DFT results

MACE-MPA-0 (machine-learned potential) predicts that the (110) surface of antifluorite K2O (space group Fm-3m) (9.0 Å film) has a surface energy σ of 0.29 J m⁻².
In experiments on TiO2 (rutile, P42/mnm), the mean surface energy is 2.2 J/m² (anhydrous surface). PET-OMAD-S (machine-learned potential) gives the (001) facet of rutile (titanium dioxide) (4.5 Å thin film) a surface energy σ of 2.06 J m⁻².
CHGNet 0.3.0 (machine-learned potential) gives the (0001) facet of Pb₃Sn (space group P6₃/mmc) (11.3 Å thin film) a surface energy σ of 0.16 J m⁻².
MACE-MPA-0 (machine-learned potential) gives the (112̄0) facet of PtCuSn₂ (space group P3̄m1) (6.2 Å thin film) a surface energy σ of 0.79 J m⁻².
CHGNet 0.3.0 (machine-learned potential) predicts that the (010) facet of SnGeTe₂ (space group Cm) (6.4 Å thin film) has a surface energy σ of 0.14 J m⁻².
PBE gives the (110) surface of GdVO4 (space group I41/amd) (7.7 Å film) a surface energy σ of 0.68 J m⁻².
PBEsol gives the (110) facet of TiVGe₄ (space group F222) (4.2 Å thin film) a surface energy σ of 1.22 J m⁻².
PET-OMat-S (machine-learned potential) gives the (101̄0) facet of Ga₃ScAl₂N₆ (space group P31m) (4.9 Å thin film) a surface energy σ of 1.94 J m⁻².
PET-MAD-S 1.6 (machine-learned potential) predicts that the (101̄0) facet of Al₆As₅P (space group P31m) (12.0 Å thin film) has a surface energy σ of 0.78 J m⁻².
PBE predicts that the (110) facet of CrTaO₄ (chromium tantalate) (space group I4₁md) (7.0 Å thin film) (remark: doubtful: it includes the strain energy of another functional's geometry) has a surface energy σ of 1.16 J m⁻².
PBEsol predicts that the (110) surface of BeZnO2 (space group I-42d) (6.1 Å film) (remark: doubtful: it includes the strain energy of another functional's geometry) has a surface energy σ of 1.55 J m⁻².
PBE+D3(BJ) predicts that the (100) facet of CuAlH₄ (space group Cmmm) (11.8 Å thin film) (remark: doubtful: it includes the strain energy of another functional's geometry) has a surface energy σ of 1.20 J m⁻².
WC predicts that the (110) facet of chalcopyrite BeSiAs₂ (11.3 Å thin film) (remark: doubtful: it includes the strain energy of another functional's geometry) has a surface energy σ of 0.99 J m⁻².
CHGNet 0.3.0 (machine-learned potential) gives the (112̄0) facet of Ca₂N (dicalcium nitride) (space group R3̄m) (3.6 Å thin film) a surface energy σ of 0.42 J m⁻².
BLYP gives the (110) surface of ZrTi2N2O (space group I4mm) (10.9 Å film) (remark: doubtful: it includes the strain energy of another functional's geometry) a surface energy σ of 0.63 J m⁻².
WC predicts that the (001) facet of PdBiSb (space group P1̄) (19.0 Å thin film) (remark: doubtful: it includes the strain energy of another functional's geometry) has a surface energy σ of 0.45 J m⁻².